DFT results

Calculations on the Ba-Ag-Au-Bi compound Ba4AgAu2Bi in R3m (R3m chemical order, 75% hetero-pairs) with r2SCAN+SOC yield a density of states within about 0.4 eV of the Fermi energy of 0.563 states/eV per atom.
Calculations on the niobium aluminum carbide Nb5Al3C in P63/mcm with r2SCAN yield a density of states within about 0.4 eV of the Fermi energy of 0.475 states/eV per atom.
With r2SCAN+SOC, we obtain for the gadolinium aluminum oxide Gd3AlO in P-4m2 (pressurized to 1.5 GPa) a density of states within about 0.4 eV of the Fermi energy of 0.505 states/eV per atom, a largest atomic spin magnetic moment of 6.908 μ_B and a magnitude of the largest atomic orbital magnetic moment of 0.015 μ_B.
With r2SCAN, we obtain for the V-W compound V9W4 in R-3m a density of states within about 0.4 eV of the Fermi energy of 0.700 states/eV per atom, a degree of spin polarisation around EF of 6.44 % and a largest atomic spin magnetic moment of 0.541 μ_B.
Calculations on Ta3WCo8 in R3m (no spin) with SCAN+rVV10 yield a density of states within about 0.4 eV of the Fermi energy of 1.373 states/eV per atom.
Calculations on the potassium hafnium lead selenide KHf2PbSe6 in C2/c with PBEsol yield a density of states within about 0.4 eV of the Fermi energy of 0.207 states/eV per atom.
With r2SCAN, we obtain for Ti2Ta2Ru2Co3Ni3 in R3m a density of states within about 0.4 eV of the Fermi energy of 1.258 states/eV per atom.
Calculations on the barium cobalt zinc nitride Ba2CoZnN2 in Pmmm with PBEsol yield a density of states within about 0.4 eV of the Fermi energy of 0.352 states/eV per atom and a largest atomic spin magnetic moment of 0.646 μ_B.
Calculations on the copper manganese zirconium sulfide CuMnZrS4 in Imma with r2SCAN yield a density of states within about 0.4 eV of the Fermi energy of 0.291 states/eV per atom, a degree of spin polarisation around EF of 88.21 % and a largest atomic spin magnetic moment of 3.962 μ_B.
With HSE06, we obtain for the Sc-Nb-Co compound ScNb3Co8 in R3m (remark: doubtful: a missing or small moment may come from starting with too little spin, or none) a density of states within about 0.4 eV of the Fermi energy of 0.839 states/eV per atom.
With rev-vdW-DF2, we obtain for the zirconium niobium molybdenum sulfide ZrNb2MoS8 in P3m1 a density of states within about 0.4 eV of the Fermi energy of 0.457 states/eV per atom.
Calculations on Cu2CdGeSe2Te2 in P1 (P1 chemical order, 50% hetero-pairs) with r2SCAN yield a density of states within about 0.4 eV of the Fermi energy of 0.332 states/eV per atom and an energy relative to the C2 ordering of 69.22 meV atom⁻¹.
Calculations on the barium silver aluminum oxide Ba2AgAl2O6 in C2/m with LAK yield a density of states within about 0.4 eV of the Fermi energy of 0.190 states/eV per atom.
With r2SCAN, we obtain for PdSiTe in Pca21 (+1% (100) biaxial strain) (remark: doubtful: the average over energy may be far from the value at the Fermi level itself, and can even change the other way) a density of states within about 0.4 eV of the Fermi energy of 0.185 states/eV per atom.
Calculations on Ba4Cu8SnBiAs6 in I-42m with GAM yield a density of states within about 0.4 eV of the Fermi energy of 0.357 states/eV per atom.
Calculations on W18O49 (violet tungsten oxide) in P2/m (+1.5% (001) biaxial strain) with HSE12 yield a density of states within about 0.4 eV of the Fermi energy of 0.142 states/eV per atom, a ΔE vs. the undeformed cell of 9.194 meV atom⁻¹ and an average in-plane normal stress (+ tensile, − compressive) of 7.450 GPa.
Calculations on Ge3Si2C in P3m1 (at 4 GPa) with r2SCAN yield a density of states within about 0.4 eV of the Fermi energy of 0.114 states/eV per atom.
Calculations on Ti2Ge2Te7 in C2/m with r2SCAN yield a density of states within about 0.4 eV of the Fermi energy of 0.469 states/eV per atom.
With OFR2, we obtain for La2SbSe in Fd-3m (+2.4% biaxial strain in the (001) plane, other dimensions held) (remark: doubtful: differences from other cells or methods may come from unequal k-meshes, smearings or other settings) a density of states within about 0.4 eV of the Fermi energy of 0.511 states/eV per atom.
With HSE06, we obtain for the Ta-Fe-Pd compound Ta3FePd in Cmme a density of states within about 0.4 eV of the Fermi energy of 0.641 states/eV per atom, a degree of spin polarisation around EF of -12.82 % and a largest atomic spin magnetic moment of 2.982 μ_B.
With r2SCAN, we obtain for SrLaCu2Ge12 in I4/mmm (+1% biaxial strain in the (100) plane, other dimensions held) a density of states within about 0.4 eV of the Fermi energy of 0.387 states/eV per atom, a ΔE vs. the undeformed cell of 1.052 meV atom⁻¹ and an average in-plane normal stress (+ tensile, − compressive) of 1.139 GPa.
With TM, we obtain for SbAs (antimony arsenide) in Pmma (Pmma chemical order, 33% hetero-pairs) (remark: doubtful) a density of states within about 0.4 eV of the Fermi energy of 0.213 states/eV per atom.
With PBEsol, we obtain for the Ru-Ni-Cu-Al compound Ru2NiCuAl2 in P4mm (pressurized to 10 GPa) a density of states within about 0.4 eV of the Fermi energy of 0.810 states/eV per atom.
Calculations on the manganese boride Mn5B2 in C2/c with HSE06 yield a density of states within about 0.4 eV of the Fermi energy of 0.324 states/eV per atom, a degree of spin polarisation around EF of -22.19 % and a largest atomic spin magnetic moment of 3.533 μ_B.
With rVV10, we obtain for ZrW4Se10 in P-3m1 a density of states within about 0.4 eV of the Fermi energy of 0.489 states/eV per atom.
Calculations on SrFeAlSe4 in P4/nbm (at 3 GPa) with AM05 yield a density of states within about 0.4 eV of the Fermi energy of 0.423 states/eV per atom, a degree of spin polarisation around EF of -9.76 % and a largest atomic spin magnetic moment of 3.414 μ_B.
Calculations on PtMoO4 in P2/c (on the lattice of NiMoO4) with r2SCAN yield a density of states within about 0.4 eV of the Fermi energy of 0.225 states/eV per atom.
Calculations on AuZnAs in P-42m with r2SCAN (remark: doubtful) yield a density of states within about 0.4 eV of the Fermi energy of 0.314 states/eV per atom and an energy relative to the F-43m ordering of 28.45 meV atom⁻¹.
With LDA, we obtain for Fe2CoNiGe8 in Immm a density of states within about 0.4 eV of the Fermi energy of 0.438 states/eV per atom, a degree of spin polarisation around EF of 12.35 % and a largest atomic spin magnetic moment of 0.482 μ_B.
Calculations on filled skutterudite CaRu4Sb12 with PBEsol (remark: doubtful: the average over energy may be far from the value at the Fermi level itself, and can even change the other way) yield a density of states within about 0.4 eV of the Fermi energy of 0.644 states/eV per atom.
With WC, we obtain for the Sc-Sn compound Sc5Sn3 in P63/mcm a density of states within about 0.4 eV of the Fermi energy of 0.794 states/eV per atom.
With HSE06, we obtain for the rhodium hafnium germanide Rh10HfGe5 in Pm a density of states within about 0.4 eV of the Fermi energy of 0.322 states/eV per atom.